{"compound": "low quartz (silicon(IV) oxide)", "system": "O_i-Zr_Si complex, charge 0, atom: O with 1 O at 1.52 Å and 1 Zr at 2.04 Å, part of the defect", "method": "r2SCAN ΔSCF", "remark": "such values missed their lab check", "O 1s BE shift due to initial-state effects, relative to the perfect lattice [eV]": 1.26}